Compound & System & Theory & Electronic DOS in a window of about ±0.2 eV centered on the Fermi energy [states/eV per atom] \\
\hline
merenskyite (PdTe$_{2}$) & (10-10)-oriented surface, t$_{film}$ = 17.7 Å & PBE & 0.441 \\